* CdI2-type silicon disulfide (0001) surface: r²SCAN+rVV10 ionization potential (IP) 6.76 eV
* Bi3SbS6 [P21/m], (10-2) surface: r²SCAN+rVV10 ionization potential (IP) 5.47 eV
* CaCdZn$_{2}$Te$_{4}$ (1 0 2) surface [I$\bar{4}$2m]: r²SCAN+rVV10 ionization potential (IP) 5.48 eV
* Sr5CaO6 [C2/m], (131) surface: DFT (r2SCAN) ionization potential (IP) 3.78 eV
* Mg2RuO4 [P4122], (001) surface: DFT (r2SCAN) ionization potential (IP) 4.06 eV
* BaPb$_{2}$As$_{2}$ (0001) surface [R$\bar{3}$m]: r²SCAN+rVV10 ionization potential (IP) 3.67 eV
* BaSiP$_{2}$ (0 0 1) surface [C2/c]: DFT (r2SCAN) ionization potential (IP) 4.40 eV
* Cs$_{2}$KMg$_{2}$F$_{7}$ (0 0 1) surface [I4/mmm]: DFT (r2SCAN) ionization potential (IP) 5.74 eV
* monoclinic K2TeBr6 [P21/c], (10-2) surface: r²SCAN+rVV10 ionization potential (IP) 6.43 eV
* tolovkite (IrSbS) [P213], (100) surface: DFT (r2SCAN) ionization potential (IP) 5.10 eV
* chalcopyrite CuBSe$_{2}$ (1 1 0) surface: DFT (r2SCAN) ionization potential (IP) 5.28 eV
* double perovskite La$_{2}$MgGeO$_{6}$ (10$\bar{1}$4) surface: DFT (r2SCAN) ionization potential (IP) 6.32 eV
* LiZn$_{2}$InSe$_{4}$ (1 0 2) surface [I$\bar{4}$2m]: r²SCAN+rVV10 ionization potential (IP) 5.95 eV
* SiSeS [P21/c], (100) surface: r²SCAN+rVV10 ionization potential (IP) 6.33 eV
* Cs$_{4}$Co$_{3}$F$_{10}$ (0 1 0) surface [Cmce]: DFT (r2SCAN) ionization potential (IP) 3.38 eV
* cubic spinel cadmium orthogermanate (1 1 0) surface: DFT (r2SCAN) ionization potential (IP) 5.94 eV
* Fe(C4H8O2)Cl2·2H2O [P21/c], (011) surface: r²SCAN+rVV10 ionization potential (IP) 3.64 eV
* Ca$_{2}$SnSe$_{4}$ (2 0 1) surface [Cmmm]: r²SCAN+rVV10 ionization potential (IP) 5.35 eV
* RbMgBr$_{3}$ (10$\bar{1}$0) surface [P6$_{3}$/mmc]: r²SCAN+rVV10 ionization potential (IP) 6.15 eV
* pentaborane (1 1 0) surface [I4mm]: DFT (r2SCAN) ionization potential (IP) 7.44 eV
* NaGaP [C2/m], (001) surface: DFT (r2SCAN) ionization potential (IP) 2.81 eV
* ilmenite-type MnSnO3 [R-3], (0001) surface: r²SCAN+U ionization potential (IP) 5.01 eV
* Sr2CaMoO6 [P21/c], (111) surface: DFT (r2SCAN) ionization potential (IP) 5.45 eV
* α-silver(II) fluoride (0 0 1) surface [Pbca]: DFT (r2SCAN) ionization potential (IP) 7.38 eV
* CdInSbTe [R3m], (11-20) surface: r²SCAN+rVV10 ionization potential (IP) 5.11 eV
* Ba$_{2}$NiUO$_{6}$ (1 1 0) surface [Fm$\bar{3}$m]: r²SCAN+U ionization potential (IP) 5.40 eV
* Sr$_{2}$P$_{2}$Se$_{6}$ (1 0 0) surface [P2$_{1}$/c]: DFT (r2SCAN) ionization potential (IP) 5.67 eV
* antimony monoiodide (1 0 0) surface [C2/m]: r²SCAN+rVV10 ionization potential (IP) 5.49 eV
* Mg$_{4}$TeSe$_{3}$ (0 1 0) surface [Pmn2$_{1}$]: r²SCAN+rVV10 ionization potential (IP) 6.11 eV
* K$_{2}$Al$_{2}$As$_{2}$O$_{7}$ (0001) surface [P$\bar{3}$m1]: DFT (r2SCAN) ionization potential (IP) 4.51 eV
* Cs$_{2}$LiVO$_{4}$ (0 1 0) surface [Cmc2$_{1}$]: DFT (r2SCAN) ionization potential (IP) 4.20 eV
* Co2Te3O8 [C2/c], (111) surface: DFT (r2SCAN) ionization potential (IP) 4.86 eV